1. intermetallic HfPd<sub>9</sub>Bi<sub>2</sub> (P4/mmm, tetragonal), neutral Hf interstitial (Hf<sub>i</sub>), 24-atom cell, from the pure elements: r2SCAN meta-GGA E<sub>form</sub> 5.80 eV